MS0 run on B2NP in Pmn21, (100)-oriented surface, 4.3 Å film finished: ionisation energy = 6.14 eV
HSE12 run on MnN in I4/m, (110)-oriented surface, 15.8 Å film finished: ionisation energy = 5.96 eV
r2SCAN+rVV10 run on AlCl3 in R-3, nanosheet, 4 layers finished: ionisation energy = 8.25 eV
r²SCAN run on SrS2O6 in R3, sheet, 4 layers finished: ionisation energy = 8.31 eV
HSE12s run on Mg5Se4Te in I-4m2, (100) surface, 4.3 Å film finished: ionisation energy = 6.27 eV
HISS run on In3GaSe3S, neutral Se monovacancy (VSe) (site 3 of 3) in a sheet, 32-atom cell (remark: doubtful) finished: ionisation energy = 6.16 eV
HSE06 run on GaAl3BAs5 in Imm2, (100) surface, 7.7 Å film finished: ionisation energy = 5.41 eV
r2SCAN+D3(BJ) run on CsBH4 in F-43m, (001)-oriented surface, 14.4 Å film finished: ionisation energy = 6.69 eV